First-principles data

| Crystal | Case | Theory | Remark | Result |
|---|---|---|---|---|
| an O vacancy near the interface of orthorhombic Hf0.5Zr0.5O2(100) on amorphous SiO2 | 4.5 Å into the orthorhombic Hf0.5Zr0.5O2 from interface 2, at a site bonded to 1 Hf + 2 Zr | HSE | one site in one model | integrated spin density in charge state -2 0.00 μB; d_min(Hf-Zr) across the vacancy, q = -2 3.27 angstrom |
| polar orthorhombic (Pca21) ZrO2 with Ge on 6.25% of the cation sites | stress-free, one quasi-random Zr30Ge2O64 cell, single domain, axis 1 the long one and 3 along the polarization as counted from fluorite | r²SCAN+rVV10 | not checked against measurements | piezoelectric coefficient d33 -2.5 pm/V; piezoelectric coefficient d31 -5.4 pm/V; piezoelectric coefficient d32 -3.2 pm/V; piezoelectric coefficient d15 -6.1 pm/V; piezoelectric coefficient d24 13.4 pm/V; piezoelectric strain coefficient d33,f of a laterally clamped film, along c -4.96 pm/V |
| dissociation of adsorbed CH2CO into adsorbed CH2C and O on Ni(111) | - | RPBE//rev-vdW-DF2 | not checked against measurements | reaction energy with each species adsorbed separately -0.41 eV |
| hydroxylated α-Al2O3(0001), with 15.3 bridging OH per nm² | band of the O-H stretch of hydrogen-bonded OH bonded to two Al (the higher in wavenumber of 2 such; one mode per cell) at the reacting site after the step O-H* + Hf(MeCp)2Me(OMe) → O-Hf(MeCp)2(OMe)* + CH4, 1.4 nm² cell | GGA-PBEsol | not checked against measurements; the product may have lower forms | IR intensity per cell from the dynamic dipole normal to the surface 180 km/mol |